Simulation summary

RbNaS (P4₂/mmc) by GW (G₀W₀@HSE06) => theoretical VBM–CBM gap 3.43 eV